DFT results

low-density amorphous structure of InGaZnO4 at 5.24 grams per cubic centimetre, O atom (bonded to 4 In; 3.53 Å from the defect) at interstitial H (charge +1; as a hydroxyl; nearest metals Zn at 2.5 Å, In at 2.7 Å, Ga at 3.2 Å, Ga at 3.4 Å and Zn at 3.5 Å)
functional: LAK on r2SCAN geometries
remark: such values missed their lab check; a learned potential made the glass
¹⁷O C_Q: 1.90 MHz

In2O3 with an amorphous structure, O atom (bonded to 3 In; 1.66 Å from the defect) at interstitial H (charge -1; as a hydroxyl; nearest metals In at 2.6 Å, In at 2.7 Å, In at 2.8 Å, In at 2.9 Å and In at 2.9 Å)
functional: HSE06 on r2SCAN geometries
remark: such values missed their lab check; a learned potential made the glass; it may ionize in a larger cell; metals trap two of the electrons, and in HSE06 such forms are almost never as stable as charge +1; includes a lasting rearrangement of the glass
¹⁷O C_Q: 3.92 MHz

amorphous In-Ga-Zn oxide (In:Ga:Zn = 2:1:1), O atom (bonded to 1 Ga and 2 Zn; to 2 Ga and 2 Zn without the defect; 3.05 Å from the defect) at an O vacancy holding one H (charge -1; as H on metal; the missing O was bonded to 2 In and 2 Zn; nearest metals Zn at 1.5 Å, Zn at 2.1 Å, In at 2.5 Å, In at 2.5 Å and In at 2.9 Å)
functional: r²SCAN
remark: such values missed their lab check; a learned potential made the glass; it may ionize in a larger cell; metals trap two of the electrons, and in HSE06 such forms are almost never as stable as charge +1; includes a lasting rearrangement of the glass
¹⁷O C_Q: 2.72 MHz
electric field gradient asymmetry parameter: 0.56

amorphous Ga-Zn-O with Ga:Zn = 5:1, O atom (bonded to 3 Ga; 3.48 Å from the defect) at an O vacancy (charge 0; the missing O was bonded to 3 Ga; nearest metals Ga at 1.4 Å, Ga at 1.5 Å, Ga at 2.1 Å, Ga at 3.2 Å and Ga at 3.3 Å)
functional: LAK on r2SCAN geometries
remark: such values missed their lab check; a learned potential made the glass; the sign means little, as η is near 1
¹⁷O C_Q: 3.78 MHz

amorphous indium gallium zinc oxide with an atomic ratio of In:Ga:Zn = 5:1:3, O atom (bonded to 2 In and 2 Zn at 2.06 to 2.14 Å), melt-quench model no. 4, without defects
functional: r²SCAN
remark: such values missed their lab check; a learned potential made the glass
¹⁷O C_Q: -1.73 MHz
electric field gradient asymmetry parameter: 0.86

amorphous Ga-Zn-O with Ga:Zn = 1:2, O atom (bonded to 2 Ga and 2 Zn at 1.86 to 2.15 Å), melt-quench model no. 1, without defects
functional: r2SCAN with semicore states
remark: such values missed their lab check; a learned potential made the glass; the sign means little, as η is near 1
¹⁷O C_Q: -2.06 MHz

amorphous In-Zn-O with In:Zn = 1:5, O atom (bonded to 1 In and 2 Zn; 3.24 Å from the defect) at an O vacancy holding two H (charge 0; as two H on metals; the missing O was bonded to 3 In; nearest metals In at 2.0 Å, In at 2.3 Å, In at 2.8 Å, Zn at 3.5 Å and Zn at 3.6 Å)
functional: LAK on r2SCAN geometries
remark: such values missed their lab check; a learned potential made the glass
¹⁷O C_Q: 3.48 MHz

amorphous indium gallium zinc oxide with an atomic ratio of In:Ga:Zn = 2:2:1, O atom (bonded to 1 In and 2 Zn; 2.73 Å from the defect) at interstitial H (charge -1; as a hydroxyl; nearest metals Ga at 2.4 Å, Zn at 2.4 Å, Ga at 2.6 Å, In at 2.8 Å and Zn at 2.9 Å)
functional: r²SCAN
remark: such values missed their lab check; a learned potential made the glass; it may ionize in a larger cell; metals trap two of the electrons, and in HSE06 such forms are almost never as stable as charge +1
¹⁷O C_Q: 5.14 MHz
electric field gradient asymmetry parameter: 0.63

Ga2O3 with an amorphous structure, O atom (bonded to 3 Ga; to 4 Ga without the defect; 3.07 Å from the defect) at interstitial H (charge +1; as a hydroxyl; nearest metals Ga at 2.2 Å, Ga at 2.3 Å, Ga at 2.6 Å, Ga at 2.9 Å and Ga at 2.9 Å)
functional: HSE06 on r2SCAN geometries
remark: such values missed their lab check; a learned potential made the glass; includes a lasting rearrangement of the glass
¹⁷O C_Q: 3.45 MHz

amorphous In-Ga-Zn oxide (In:Ga:Zn = 1:2:1), O atom (bonded to 1 In and 2 Ga; 3.47 Å from the defect) at an O vacancy (charge +2; the missing O was bonded to 1 In, 1 Ga and 1 Zn; nearest metals Zn at 2.1 Å, Ga at 2.7 Å, In at 2.9 Å, Zn at 3.4 Å and Ga at 3.5 Å)
functional: HSE06 on r2SCAN geometries
remark: such values missed their lab check; a learned potential made the glass; includes a lasting rearrangement of the glass
¹⁷O C_Q: 6.30 MHz

amorphous indium gallium zinc oxide with an atomic ratio of In:Ga:Zn = 4:2:3, O atom (bonded to 1 In and 2 Zn; 2.86 Å from the defect) at an O vacancy holding two H (charge 0; as two H on metals; the missing O was bonded to 3 In; nearest metals In at 2.0 Å, In at 2.2 Å, In at 2.3 Å, Ga at 3.0 Å and Zn at 3.1 Å)
functional: HSE06 on r2SCAN geometries
remark: such values missed their lab check; a learned potential made the glass
¹⁷O C_Q: 4.61 MHz

amorphous Ga-Zn oxide (Ga:Zn = 1:1), O atom (bonded to 2 Ga and 1 Zn at 1.86 to 1.92 Å), defect-free, quenched sample 2
functional: r2SCAN with semicore states
remark: such values missed their lab check; a learned potential made the glass
¹⁷O C_Q: 5.24 MHz

amorphous indium gallium zinc oxide with an atomic ratio of In:Ga:Zn = 3:1:2, O atom (bonded to 1 In, 1 Ga and 1 Zn; 3.39 Å from the defect) at interstitial H (charge +1; as a hydroxyl; nearest metals Zn at 2.3 Å, Zn at 2.3 Å, In at 2.6 Å, In at 2.9 Å and In at 3.0 Å)
functional: LAK on r2SCAN geometries
remark: such values missed their lab check; a learned potential made the glass
¹⁷O C_Q: 5.00 MHz

amorphous In-Zn-O with In:Zn = 1:1, O atom (bonded to 3 In; 2.49 Å from the defect) at interstitial H (charge +1; as a hydroxyl; nearest metals Zn at 2.5 Å, Zn at 2.5 Å, In at 2.8 Å, In at 2.9 Å and In at 3.1 Å)
functional: LAK on r2SCAN geometries
remark: such values missed their lab check; a learned potential made the glass
¹⁷O C_Q: 4.67 MHz

amorphous In-Ga oxide (In:Ga = 3:1), O atom (bonded to 3 In at 2.05 to 2.15 Å), defect-free, quenched sample 1
functional: r²SCAN
remark: such values missed their lab check; a learned potential made the glass
¹⁷O C_Q: 3.26 MHz
electric field gradient asymmetry parameter: 0.07

amorphous In-Ga-Zn oxide (In:Ga:Zn = 2:1:2), O atom (bonded to 1 In and 3 Zn; 3.29 Å from the defect) at interstitial H (charge +1; as a hydroxyl; nearest metals In at 2.5 Å, In at 2.7 Å, In at 2.8 Å, Zn at 2.8 Å and In at 2.9 Å)
functional: HSE06 on r2SCAN geometries
remark: such values missed their lab check; a learned potential made the glass; includes a lasting rearrangement of the glass
¹⁷O C_Q: -3.52 MHz

amorphous indium gallium zinc oxide with an atomic ratio of In:Ga:Zn = 10:1:1, O atom (bonded to 3 In; 2.95 Å from the defect) at an O vacancy holding one H (charge +1; as H on metal; the missing O was bonded to 4 In; nearest metals In at 2.2 Å, In at 2.2 Å, In at 2.5 Å, In at 3.1 Å and Zn at 3.4 Å)
functional: LAK on r2SCAN geometries
remark: such values missed their lab check; a learned potential made the glass
¹⁷O C_Q: 4.09 MHz

amorphous indium gallium zinc oxide with an atomic ratio of In:Ga:Zn = 5:1:6, O atom (bonded to 1 In, 1 Ga and 2 Zn at 1.83 to 2.24 Å), melt-quench model no. 1, without defects
functional: r²SCAN
remark: such values missed their lab check; a learned potential made the glass
¹⁷O C_Q: -2.04 MHz
electric field gradient asymmetry parameter: 0.55

amorphous indium gallium zinc oxide with an atomic ratio of In:Ga:Zn = 1:3:6, O atom (bonded to 1 In, 2 Ga and 1 Zn; to 1 In and 2 Ga without the defect; 3.69 Å from the defect) at an O vacancy (charge +2; the missing O was bonded to 2 In, 1 Ga and 1 Zn; nearest metals In at 2.0 Å, Zn at 2.2 Å, Ga at 2.3 Å, In at 2.7 Å and Zn at 3.3 Å)
functional: LAK on r2SCAN geometries
remark: such values missed their lab check; a learned potential made the glass; includes a lasting rearrangement of the glass
¹⁷O C_Q: 3.41 MHz

amorphous indium gallium zinc oxide with an atomic ratio of In:Ga:Zn = 3:1:1, O atom (bonded to 3 In at 2.12 to 2.14 Å), melt-quench model no. 4, without defects
functional: HSE06 on r2SCAN geometries
remark: such values missed their lab check; a learned potential made the glass
¹⁷O C_Q: 4.91 MHz

amorphous indium gallium zinc oxide with an atomic ratio of In:Ga:Zn = 1:1:4, O atom (bonded to 4 Zn; 2.53 Å from the defect) at an O vacancy holding one H (charge -1; as H on metal; the missing O was bonded to 4 Zn; nearest metals Zn at 1.5 Å, Zn at 1.7 Å, In at 2.1 Å, Zn at 2.7 Å and Zn at 3.3 Å)
functional: LAK on r2SCAN geometries
remark: such values missed their lab check; a learned potential made the glass; it may ionize in a larger cell; metals trap two of the electrons, and in HSE06 such forms are almost never as stable as charge +1
¹⁷O C_Q: -1.18 MHz